DFT results

RbAuS [Cmcm, orthorhombic], (1 0 0) slab, d_slab = 6.6 Å / SevenNet-l3i5 (machine-learned potential) / surface formation energy: 0.1 J/m2
Ga4AlAs4Sb [Cm], (010) surface, 4.1 Å film / DFT-r2SCAN (remark: doubtful: it includes the strain energy of another functional's geometry) / surface formation energy: 0.6 J/m2
rutile vanadium dioxide, (1 0 0) slab, d_slab = 11.5 Å / DFT-PBEsol (remark: doubtful: it includes the strain energy of another functional's geometry) / surface formation energy: 0.8 J/m2
B2 FeCo [Pm-3m], (110) surface, 8.0 Å film / DFT (LDA) (remark: doubtful: it includes the strain energy of another functional's geometry) / surface formation energy: 2.9 J/m2